When the electron-attachment-induced cleavage of vapor-phase CH₂Br into neutral CHBr and the atomic hydrogen anion is calculated with CCSD(T)//ωB97X-D3(BJ) (remark: not checked against measurements; a ground state's spin is unsure; spin-contaminated), the 0 K thermochemical threshold energy is 3.63 eV.
When dissociative electron ionisation of an isolated AsOCl molecule giving neutral AsO, Cl⁺ and 2 outgoing electrons is calculated with CCSD(T)//ωB97X-D3(BJ) (remark: not checked against measurements), the 0 K thermochemical threshold energy is 16.28 eV.
We ran r²SCAN-D4//ωB97X-D3(BJ) on dissociative electron capture by gaseous ZrCl₃(NC₄H₈) to give ZrCl₂(NC₄H₈)⁻ and atomic chlorine (ligand: pyrrolidino) (remark: not checked against measurements) and found that its 0 K thermochemical threshold energy is 4.41 eV.
We ran PBE0-D3(BJ)//ωB97X-D3(BJ) on the gas-phase dissociative ionization e⁻ + InCl2(OSiH3) → InCl2⁺ + SiH3O + 2 e⁻ (remark: not checked against measurements) and found that its 0 K thermochemical threshold energy is 11.60 eV.
We ran ωB97M-V//ωB97X-D3(BJ) on the gas-phase dissociative electron attachment e⁻ + EtCOMe → CH3CHC(O)CH3 + H⁻ (parent molecule: 2-butanone) (remark: not checked against measurements) and found that its 0 K thermochemical threshold energy is 3.05 eV.
We ran CCSD(T)//ωB97X-D3(BJ) on the gas-phase dissociative ionization e⁻ + RuF(CO) → RuF + CO⁺ + 2 e⁻ (remark: not checked against measurements) and found that its 0 K thermochemical threshold energy is 16.06 eV.
When the gas-phase electron–CF₂BrI collision process yielding the CF₂I⁺ fragment ion, a neutral Br atom and 2 free electrons is calculated with CCSD(T)//ωB97X-D3(BJ), the 0 K thermochemical threshold energy is 10.74 eV.
We ran PBE0-D3(BJ)//ωB97X-D3(BJ) on the SiH₃⁺ + As + 2e⁻ fragmentation channel of gas-phase As(SiH₃) under electron ionization (remark: not checked against measurements) and found that its 0 K thermochemical threshold energy is 10.69 eV.
When the gas-phase dissociative electron attachment e⁻ + ZrCl2(OMe)2 → ZrCl(OMe)2⁻ + Cl is calculated with ωB97M-V//ωB97X-D3(BJ) (remark: not checked against measurements), the 0 K thermochemical threshold energy is 4.52 eV.
When dissociative electron ionisation of an isolated VO₂F molecule giving neutral VOF, O⁺ and 2 outgoing electrons is calculated with CCSD(T)//ωB97X-D3(BJ) (remark: not checked against measurements; a large triples correction), the 0 K thermochemical threshold energy is 19.43 eV.
When the gas-phase dissociative ionization e⁻ + ZnCl(NEtMe) → Zn(NEtMe) + Cl⁺ + 2 e⁻ is calculated with PBE0-D3(BJ)//ωB97X-D3(BJ) (remark: not checked against measurements), the 0 K thermochemical threshold energy is 17.55 eV.
We ran ωB97M-V//ωB97X-D3(BJ) on the gas-phase dissociative ionization e⁻ + HfCl2I → HfClI + Cl⁺ + 2 e⁻ (remark: not checked against measurements; spin-contaminated) and found that its 0 K thermochemical threshold energy is 18.05 eV.
We ran PBE0-D3(BJ)//ωB97X-D3(BJ) on the gas-phase electron–BCl₂ collision process yielding the BCl⁺ fragment ion, a neutral Cl atom and 2 free electrons (remark: not checked against measurements) and found that its 0 K thermochemical threshold energy is 13.48 eV.
We ran r²SCAN-D4//ωB97X-D3(BJ) on the gas-phase dissociative electron attachment e⁻ + GeH(vinyl) → GeH + C2H3⁻ (remark: not checked against measurements) and found that its 0 K thermochemical threshold energy is 2.51 eV.
When the gas-phase dissociative ionization e⁻ + GaHEt → GaH + C2H5⁺ + 2 e⁻ is calculated with PBE0-D3(BJ)//ωB97X-D3(BJ) (remark: not checked against measurements), the 0 K thermochemical threshold energy is 9.47 eV.
When dissociative electron capture by gaseous SnH₂I to give SnH₂⁻ and atomic iodine is calculated with CCSD(T)//ωB97X-D3(BJ) (remark: not checked against measurements), the 0 K thermochemical threshold energy is 0.46 eV.
We ran ωB97M-V//ωB97X-D3(BJ) on the gas-phase dissociative ionization e⁻ + Ti(vinyl)(OMe)3 → Ti(OMe)3⁺ + C2H3 + 2 e⁻ (remark: not checked against measurements) and found that its 0 K thermochemical threshold energy is 9.43 eV.
We ran r²SCAN-D4//ωB97X-D3(BJ) on the gas-phase dissociative electron attachment e⁻ + RuCl3(NH2) → RuCl3 + NH2⁻ (remark: not checked against measurements) and found that its 0 K thermochemical threshold energy is 1.85 eV.
We ran ωB97M-V//ωB97X-D3(BJ) on the gas-phase ion-pair formation e⁻ + Ga(MeCp)Me → GaMe⁺ + MeCp⁻ + e⁻ (remark: not checked against measurements) and found that its 0 K thermochemical threshold energy is 7.32 eV.
When the Ti(SH)₂⁺ + SH⁻ channel in the electron-impact ion-pair dissociation of gas-phase Ti(SH)₃ is calculated with ωB97M-V//ωB97X-D3(BJ) (remark: not checked against measurements), the 0 K thermochemical threshold energy is 8.57 eV.
When the gas-phase dissociative electron attachment e⁻ + Ni(OMe)2 → Ni(OMe)⁻ + OCH3 is calculated with CCSD(T)//ωB97X-D3(BJ) (remark: not checked against measurements; a ground state's spin is unsure; an electronic state is unsure), the 0 K thermochemical threshold energy is 2.77 eV.
When the gas-phase dissociative electron attachment e⁻ + V(O)Me3 → V(O)Me2 + CH3⁻ is calculated with B2GP-PLYP-D3(BJ)//ωB97X-D3(BJ) (remark: not checked against measurements), the 0 K thermochemical threshold energy is 2.76 eV.
We ran PBE0-D3(BJ)//ωB97X-D3(BJ) on dissociative electron ionisation of an isolated FeI₂(CO)₃ molecule giving neutral FeI(CO)₃, I⁺ and 2 outgoing electrons (remark: not checked against measurements; includes a large, rough spin-orbit shift; a ground state's spin is unsure) and found that its 0 K thermochemical threshold energy is 11.96 eV.
We ran PBE0-D3(BJ)//ωB97X-D3(BJ) on the gas-phase ion-pair formation e⁻ + SiCl3(dmp) → SiCl2(dmp)⁺ + Cl⁻ + e⁻ (dmp: 3-dimethylaminopropyl) (remark: not checked against measurements) and found that its 0 K thermochemical threshold energy is 5.50 eV.
We ran ωB97M-V//ωB97X-D3(BJ) on the gas-phase dissociative ionization e⁻ + CH2CN → CN + CH2⁺ + 2 e⁻ (parent molecule: cyanomethyl radical) (remark: not checked against measurements) and found that its 0 K thermochemical threshold energy is 16.45 eV.
When gas-phase ion-pair production with cation rearrangement (e⁻ + NbH₅ → NbH₄⁺ + H⁻ + e⁻) is calculated with CCSD(T)//ωB97X-D3(BJ) (remark: not checked against measurements), the 0 K thermochemical threshold energy is 9.44 eV.
We ran B2GP-PLYP-D3(BJ)//ωB97X-D3(BJ) on the gas-phase dissociative electron attachment e⁻ + Mg(OH)(OtBu) → Mg(OH) + OtBu⁻ (remark: not checked against measurements) and found that its 0 K thermochemical threshold energy is 2.34 eV.
We ran PBE0-D3(BJ)//ωB97X-D3(BJ) on dissociative electron capture by gaseous FeI(CO)₂ to give Fe(CO)₂⁻ and atomic iodine (remark: not checked against measurements; a ground state's spin is unsure) and found that its 0 K thermochemical threshold energy is 2.06 eV.
When the gas-phase dissociative electron attachment e⁻ + Si(vinyl)2 → Si(vinyl) + C2H3⁻ is calculated with ωB97M-V//ωB97X-D3(BJ) (remark: not checked against measurements), the 0 K thermochemical threshold energy is 2.97 eV.
When the gas-phase dissociative ionization e⁻ + TiF4(OH2) → TiF3(OH2) + F⁺ + 2 e⁻ is calculated with PBE0-D3(BJ)//ωB97X-D3(BJ) (remark: not checked against measurements), the 0 K thermochemical threshold energy is 22.78 eV.
When the gas-phase dissociative electron attachment e⁻ + ZrCp(NMe2) → Zr(NMe2)⁻ + Cp is calculated with B2GP-PLYP-D3(BJ)//ωB97X-D3(BJ) (remark: not checked against measurements; spin-contaminated), the 0 K thermochemical threshold energy is 4.24 eV.
We ran PBE0-D3(BJ)//ωB97X-D3(BJ) on the gas-phase dissociative ionization e⁻ + ZnMe(OiPr) → Zn(OiPr)⁺ + CH3 + 2 e⁻ (remark: not checked against measurements) and found that its 0 K thermochemical threshold energy is 11.15 eV.